{"compound": "CuFeO3", "space_group": "C2/m", "method": "r²SCAN+U", "compression modulus [GPa]": 51}